| compound | symmetry | functional | result |
|---|---|---|---|
| monoclinic SbO2F | Cc | r²SCAN | atomic volume 12.5 Å³ per atom |
| rhombohedral CaLa3Ni8 | R3m | r²SCAN | small-sphere absorption in water over the 400–700 nm range 13 μm²/μm³; small-sphere absorption in water over the 700–1350 nm range 4.2 μm²/μm³ |
| MoPt6Ga | P4/mmm | r²SCAN | mean net atomic charge of Mo from Bader analysis 1.29 e; mean net atomic charge of Pt from Bader analysis -0.37 e; mean net atomic charge of Ga from Bader analysis 0.93 e |
| Ba6PtCuAu2 | R3 | r²SCAN | formation energy from the elements -0.50 eV/atom |
| rhombohedral Cs3Y2Br9 | R-3c | r2SCAN with spin–orbit coupling | spin-orbit-induced spin splitting in the valence band 0.00 meV; linear-in-k valence-band spin-splitting parameter 0.00 eV Å; spin splitting of the conduction band 0.00 meV; spin-splitting strength α in the conduction band 0.00 eV Å |
| tetragonal La2Cu3InGa4 | P-4m2 | r²SCAN | Im ε_inter at ħω = 3 eV 12; Im ε_inter at ħω = 5 eV 9.1 |
| trigonal RbNaPbCl6 | P312 | r2SCAN+rVV10 | Rb 4p electron count per atom (filled states) 6.0; mean energy of the filled rubidium 4p states measured from the valence band edge -8.07 eV; Pb 6s electron count per atom (filled states) 1.3; mean energy of the filled lead 6s states measured from the valence band edge -7.37 eV; Pb 6p electron count per atom (filled states) 1.6; Cl 3p electron count per atom (filled states) 5.5 |
| Rb2TeBr4F2 | C2/m | r2SCAN+rVV10 | Bader volume averaged over Rb sites 28.3 Å³; Bader volume averaged over Te sites 17.3 Å³; Bader volume averaged over Br sites 37.4 Å³; Bader volume averaged over F sites 18.4 Å³ |